{"compound": "S substituting for Ni at the Σ5 (210)[001] symmetric tilt grain boundary in NiAl with the CsCl structure", "system": "one solute atom per 0.73 nm²", "method": "r2SCAN meta-GGA", "remark": "not checked against measurements", "E_seg,min (from a substitutional site in bulk NiAl, negative if bound) [eV]": -1.49}